Computed values

- elementary step SiH₃F* + * → SiH₂F* + H* on tetragonal WSi₂(112) with Si termination: RPBE//rev-vdW-DF2 (remark: not checked against measurements) reaction energy for separately adsorbed reactants and products -1.15 eV
- a-SiO₂ with a surface OH coverage of 4.1 per nm², reaction [C2H3O2]* + Mo(cht)(CO)3 → [C2H3O2]Mo(cht)(CO)2* + CO (Mo(cht)(CO)3 = tricarbonyl(cycloheptatriene)molybdenum) at a full inhibitor layer of acetic acid (bound by AcOH + OH* → C2H3O2* + H2O; 3.4 per nm²), less one molecule per cell,, 1.45 nm² cell, gas at 10 Pa: transition-state theory on rev-vdW-DF2//r2SCAN+rVV10 (remark: not checked against measurements; an unconfirmed saddle; one patch of a glass that a learned potential made; the slab has a lower form; with estimated vibrations) lg(r_net / s⁻¹) per site, competing pathways excluded, T = 150 °C -13.0, lg(r_net / s⁻¹) per site, competing pathways excluded, T = 250 °C -10.7, lg(r_net / s⁻¹) per site, competing pathways excluded, T = 350 °C -9.1
- cubic Cu (Fm3̄m), substitutional-interstitial Al-N pair (Al on the Cu site), 108-site supercell: PBEsol on rescaled r2SCAN geometries (remark: not checked against measurements; only an order of magnitude, with no vibrational entropy) log10 of the equilibrium association constant K = [XY]/([X][Y]) in dilute solution at 100 °C (pair and free-solute concentrations per host atom) 5.5, log10 of the equilibrium association constant K = [XY]/([X][Y]) in dilute solution at 400 °C (pair and free-solute concentrations per host atom) 3.4
- polar orthorhombic ZrO₂, substitutional S on the O site (S_O), on the 4a site with 3 Zr + 1 O neighbours at a mean 2.23 Å: HSE06 (remark: the host's gap may be too narrow) charge-state transition level (2+/4+) referenced to the VBM 1.52 eV, charge-state transition level (2+/4+) under the CBM 4.01 eV, charge-state transition level (0/2+) referenced to the VBM 2.01 eV, charge-state transition level (0/2+) under the CBM 3.51 eV
- amorphous InGaZnO₄ (a-InGaZnO₄), Ga atom (bonded to 4 O; 3.86 Å from the defect) at an O vacancy holding two H (charge +2; as one H on metal and a hydroxyl; the missing O was bonded to 3 In and 1 Zn; nearest metals In at 1.8 Å, Zn at 2.0 Å, In at 2.4 Å, In at 2.6 Å and Ga at 3.5 Å): HSE06 on r2SCAN geometries (remark: such values missed their lab check; a learned potential made the glass; includes a lasting rearrangement of the glass) C_Q(⁷¹Ga) 10.1 MHz
- cubic zinc-blende AlN with 8.33% of the cations substituted by Mg and 4.17% by Ta, stress-free, one quasi-random Al42Mg4Ta2N48 cell: r2SCAN+rVV10 average AIM (Bader) charge of Al 2.49 e, average AIM (Bader) charge of Ta 2.49 e, average AIM (Bader) charge of Mg 1.69 e, average AIM (Bader) charge of N -2.42 e
- *SiCl₂CH₃ → *SiClCH₃ + *Cl on CoSi₂(111) (Si-terminated): rev-vdW-DF2 (remark: not checked against measurements) reaction energy for separately adsorbed reactants and products 0.02 eV
- interstitial molecular N₂ in amorphous indium zinc oxide (In:Zn = 2:1), charge 0, as an N2 molecule, with N bonded to Zn at 2.35 Å, and N bonded to Zn at 2.23 Å: r2SCAN (remark: a learned potential made the glass) N–N bond length 1.095 Å, highest defect-mode frequency in the harmonic, fixed-host approximation 2357 1/cm, average net Bader charge on that N -0.06 e
- bond scission in adsorbed C₂H₄ to give 2 CH₂* on Ru(0001): optB88-vdW//rev-vdW-DF2 (remark: the same calculation in rev-vdW-DF2 missed its lab check) reaction barrier measured from the adsorbed reactant 1.02 eV, transition-state energy referenced to the vapour-phase reactant -0.26 eV
- vapor-phase conversion of MoOF₄ and CH₃ into MoOF₃ and CH₃F by an abstraction mechanism: ωB97X-D3(BJ) entropy change from separated reactants to the transition state on the doublet potential energy surface at 298 K and 1 bar -117.7 J/(mol K), zero-point energy correction to the activation enthalpy from separated reactants (doublet pathway) 9.3 kJ mol⁻¹
- a-InGaZnO (In:Ga:Zn = 2:2:1), O atom (neighbours Ga at 1.83 Å (which has 4 O), Ga at 1.87 Å (4 O), In at 2.32 Å (6 O)), defect-free, quenched sample 1, 1 eV broadening, energy scale calibrated to ZnO's measured peak: LAK with a full core hole on r2SCAN geometries (remark: such values missed their lab check; a learned potential made the glass) O K-edge absorption onset at a cross section of 0.25 Mb 532.19 eV, intensity-weighted mean energy of the O K-edge absorption (528–548 eV) 538.67 eV, energy position of peak 1 of 2 in the O K-edge X-ray absorption near-edge structure 533.7 eV, energy of the 2nd of 2 maxima in the oxygen K-edge X-ray absorption spectrum 537.8 eV
- cyclo[CH(SiH₃)CHCHCHCH](ads) on RhSi(011) (Si-terminated, MnP prototype, b < a < c): optB88-vdW//rev-vdW-DF2 (remark: the same calculation in rev-vdW-DF2 missed its lab check on binding energies; a pose with a barely broken bond is lower; some starts fell apart, so it may be short-lived) G_ads (harmonic), 10 Pa, 200 °C -0.18 eV, G_ads (harmonic), 10 Pa, 300 °C 0.14 eV, G_ads (harmonic), 10 Pa, 400 °C 0.45 eV